Simulation summary

Ca3AlO (Pm-3m) | r2SCAN | formation energy -1.4 eV/atom
Y3O2 (Immm) | r2SCAN | volume 18 Å³/atom
NbRe2N2 (P63/mmc), (10-10) surface | r2SCAN | surface energy 2.8 J/m2
PbMg24Zn7O32 (Pm-3m) | an optimally tuned hybrid (PBE-based) | tuned share of exact exchange at short range 30.2 % | spread of the Wannier function that it's tuned on 0.89 Å²